Computed values

HSE predicts that an O–Al defect pair (O_i–Al_Si) in beta-silicon nitride [P6_3/m] has a binding energy (positive if they attract) (Al_Si(0) + O_i(+1) → Al_Si–O_i(+1)) of 0.50 eV, a binding energy (positive if they attract) (Al_Si(0) + O_i(0) → Al_Si–O_i(0)) of 0.52 eV and a binding energy (positive if they attract) (Al_Si(-1) + O_i(0) → Al_Si–O_i(-1)) of 0.40 eV.
r²SCAN with HSE06 band edges gives interstitial O in FrSc(SeO4)2 [P-3] a transition level above valence band (+2/+1) of 0.48 eV, a transition level below conduction band (+2/+1) of 5.73 eV, a transition level above valence band (+1/0) of 1.25 eV, a transition level below conduction band (+1/0) of 4.96 eV, a transition level above valence band (0/-2) of 4.18 eV and a transition level below conduction band (0/-2) of 2.04 eV.
r²SCAN with HSE06 band edges predicts that an Al-on-Mg substitution (AlMg) in Cu2 Mg1 S3 Se1 Si1 [Cm] has a transition level above valence band (+1/0) of 2.22 eV, a transition level below conduction band (+1/0) of 0.47 eV, a transition level above valence band (0/-1) of 2.44 eV and a transition level below conduction band (0/-1) of 0.24 eV.
r²SCAN gives the (111) surface of δ-Ti3Hg [Pm-3m] (ending in Ti3Hg over Ti3Hg) a work function of 4.4 eV.